Computed values

crystal  case  method  remark  result
O vacancy near the interface of SiO$_{2}$ on relaxed Si$_{0.25}$Ge$_{0.75}$(001)  depth 4.0 Å in a-SiO$_{2}$ from interface 1, 2-fold Si-coordinated site, E$_{F}$ = E$_{V}$(Si$_{0.25}$Ge$_{0.75}$), O$_{2}$ molecule as reference  HISS  one site in one model; not converged with the cell's size; not checked against measurements  formation energy for a defect charge of +2 9.18 eV
SiCl adsorbed on Ni-terminated δ-Ni2Si(100) (axes b < a < c) precovered with 9.6 SiCl per nm²  1.05 nm² cell  rev-vdW-DF2  this method missed its lab check on clean surfaces; the surface itself rearranges; the layer rearranges into a higher form than its reference, and a lower one may exist; an adsorbed state may be short-lived  reaction energy to form it from the gases SiH$_{4}$, HCl and H$_{2}$ 1.17 eV; change in adsorbate binding energy from the clean surface (positive = weakened, negative = strengthened) 2.92 eV
hydrogen interstitial (H_i) in a-In-Ga-Sn-O with In:Ga:Sn = 4:1:1  mean over 3 sites with 1 In + 1 Sn around the site, Fermi level at the conduction band minimum, against ½H2  HSE06  a learned potential made the glass; not checked against measurements  defect formation energy for q = -1, with only the hydride counted at q = -1 1.63 eV
SiH3SiH2 adsorbed on Si-terminated Mo3Si(110) precovered with 5.9 I per nm²  1.35 nm² cell  rev-vdW-DF2  this method missed its lab check on clean surfaces  formation energy w.r.t. SiH$_{4}$(g) + H$_{2}$(g) 0.00 eV
Al(CH$_{3}$)$_{2}$ on the Al/Rh-terminated (110) surface of RhAl at an initial PF$_{3}$ coverage of 3.0 nm⁻²  supercell area of 1.01 nm²  RPBE//rev-vdW-DF2  the same calculation in rev-vdW-DF2 missed its lab check on clean surfaces  formation energy, ΔE$_{form}$, using solid Al, CH$_{4}$ gas and H$_{2}$ gas as references 0.83 eV; change in adsorbate binding energy from the clean surface (positive = weakened, negative = strengthened) 0.21 eV
interface-adjacent H interstitial at the coherent Al$_{0.25}$Ga$_{0.75}$N/GaN(0001) heterointerface  5.3 Å into the GaN from interface 1, the Ga face, (0001), of GaN against Al0.25Ga0.75N, bonded to 1 N at charge +1, bonded to 3 Ga at charge -1, Fermi level at the VBM of GaN, against H2 molecules  r²SCAN  one site in one model; its depth differs with its charge; not checked against measurements  formation energy for a defect charge of +1 -0.10 eV
SiHI$_{2}$ on NiSi(111) (Ni/Si termination) precovered by 1,4-diisopropyl-1,4-diazabutadiene at 0.6 per nm²  1.54 nm² cell, iPr-dad: 1,4-diisopropyl-1,4-diazabutadiene  rev-vdW-DF2  this method missed its lab check on clean surfaces  reaction energy to form it from the gases HI, SiH$_{4}$ and H$_{2}$ -2.78 eV
interstitial O near the interfaces of the Hf$_{0.5}$Zr$_{0.5}$O$_{2}$/SiO$_{2}$/Si(001) structure  0.6 Å into the Si from interface 1, the upper (001) face of Si against SiO2, bonded to 2 Si at charge 0, bonded to 2 Si at charge -2, Fermi level at the VBM of Si, against O2 molecules  r²SCAN  one site in one model; the defect moves or rebonds away from this site; not converged with the cell's size; not checked against measurements  formation energy for a defect charge of 0 -4.57 eV